{"formula": "indium silicon germanium oxide glass (Si/(In+Si+Ge) = 0.28, Ge/(In+Si+Ge) = 0.15)", "xc": "r2SCAN+rVV10", "remark": "a learned potential made the glass", "density [g/cm³]": 5.241, "Young's modulus [GPa]": 85.7, "mean coordination of the cations": 5.03, "mean bond length [Å]": 1.991, "formation energy [eV/atom]": -2.13}
{"formula": "silicon boron phosphorus oxide glass (B/(Si+B+P) = 0.25, P/(Si+B+P) = 0.25)", "xc": "r2SCAN meta-GGA", "remark": "a learned potential made the glass", "static dielectric constant": 3.99}
{"formula": "Si–As–Te–Se glass (8 at.% Si, 7 at.% As, 8.5 at.% Te and 76.5 at.% Se)", "xc": "r2SCAN+D3", "remark": "a learned potential made the glass", "formation energy [eV/atom]": -0.0487}
{"formula": "In–Ge–Te–Se glass (14 at.% In, 29 at.% Ge, 17 at.% Te and 40 at.% Se)", "xc": "r2SCAN with HSE06's shift", "remark": "a learned potential made the glass", "refractive index at 1550 nm": 3.504}
{"formula": "glassy Fe–Zr–B (68 at.% Fe, 17 at.% Zr and 15 at.% B)", "xc": "r2SCAN meta-GGA", "remark": "a learned potential made the glass", "density [g/cm³]": 7.208, "mean coordination": 12.1, "mean bond length [Å]": 2.615, "formation energy [eV/atom]": -0.00504}
{"formula": "tin zinc aluminum gallium oxide glass (Zn/(Sn+Zn+Al+Ga) = 0.3, Al/(Sn+Zn+Al+Ga) = 0.14, Ga/(Sn+Zn+Al+Ga) = 0.13)", "xc": "r2SCAN+rVV10", "remark": "a learned potential made the glass", "density [g/cm³]": 5.830, "Young's modulus [GPa]": 117, "mean coordination of the cations": 5.10, "mean bond length [Å]": 1.998, "formation energy [eV/atom]": -1.93}
{"formula": "amorphous Si81B14Ca5 oxynitride with 25% N", "xc": "r2SCAN meta-GGA", "remark": "a learned potential made the glass", "static dielectric constant": 5.08}
{"formula": "amorphous Ta59Y35Ti6 oxide", "xc": "r2SCAN meta-GGA", "remark": "a learned potential made the glass", "static dielectric constant": 19.7}
{"formula": "Ge–As–Se–S glass (34 at.% Ge, 14 at.% As, 23 at.% Se and 29 at.% S)", "xc": "r2SCAN with HSE06's shift", "remark": "a learned potential made the glass", "refractive index at 1550 nm": 2.808}
{"formula": "hafnium titanium aluminum oxide glass (Ti/(Hf+Ti+Al) = 0.3, Al/(Hf+Ti+Al) = 0.25)", "xc": "r2SCAN+rVV10", "remark": "a learned potential made the glass", "density [g/cm³]": 6.543, "Young's modulus [GPa]": 136, "mean coordination of the cations": 5.77, "mean bond length [Å]": 1.999, "formation energy [eV/atom]": -3.48}
{"formula": "Ge–As–Se glass (46 at.% Ge, 16 at.% As and 38 at.% Se)", "xc": "r2SCAN+rVV10", "remark": "a learned potential made the glass", "density [g/cm³]": 4.798, "Young's modulus [GPa]": 35.9, "mean coordination": 3.10, "mean bond length [Å]": 2.470, "formation energy [eV/atom]": -0.0554}
{"formula": "ZrMgLaON glass (24.7 at.% Zr, 12.5 at.% Mg, 6.1 at.% La, 28.4 at.% O and 28.4 at.% N)", "xc": "r2SCAN meta-GGA", "remark": "a learned potential made the glass", "static dielectric constant": 25.9}